Sr2HfRuO6 in P4/mmm
functional: PBEsol
electronic density of states near the Fermi level (within about 0.2 eV): 0.270 states/eV per atom
spin polarization near the Fermi level: -49.07 %
maximum atom-resolved spin moment: 1.374 Bohr magnetons

GeC in P3m1
functional: GFN1-xTB (tight binding)
calculated Eg (direct): 3.014 eV

orthorhombic CaH2, biaxial ε∥ = -2.4%, (010) plane
functional: PBE
lowest zone-center optical phonon frequency (negative if imaginary): 122.3 1/cm
average electronic part of the relative permittivity: 4.524
directionally averaged long-wavelength refractive index: 2.127

MgGeN2 in R3m
functional: MACE-MPA-0 (machine-learned potential)
bulk modulus B: 123 GPa

ordered Ta0.25Nb0.75P in C2, biaxial ε∥ = -3%, (010) plane
functional: PET-OMAD-S (machine-learned potential)
V/N: 15 Å³/atom

ordered MoS0.5Te1.5 in P3m1
functional: GLLB-SC
hole conductivity effective mass (directional harmonic mean): 1.287 m_0

CoNi2Si6 in Immm
functional: PBE
electronic density of states near the Fermi level (within about 0.2 eV): 0.161 states/eV per atom

PtZrTiS6, freestanding sheet, isotropic in-plane strain of +1.5%
functional: r2SCAN
electron effective mass: 1.07 m_0

ZrTaGe2 in Pmmm, keeping the ZrTaSi2 lattice
functional: PET-OMAD-S (machine-learned potential)
isotropic shear modulus μ (Hill approximation): 47.05 GPa
aggregate Young's modulus Y (VRH): 130.3 GPa
Poisson's ratio (Voigt–Reuss–Hill average): 0.385
polycrystalline P-wave velocity: 4.880 km s⁻¹
transverse sound velocity vt of the polycrystalline aggregate: 2.113 km s⁻¹
ΘD (elastic): 279.4 K

Mg4GeSiO8 in P3m1, +1.6% uniaxial strain along [0001]
functional: WC
calculated electronic band gap: 3.9 eV

NbWSe4 in P-3m1
functional: SCAN
electronic density of states near the Fermi level (within about 0.4 eV): 0.369 states/eV per atom

YAlO3 in R32, -3% [0001] uniaxial strain
functional: PBEsol
mean transverse strain ε_trans: 0.785 %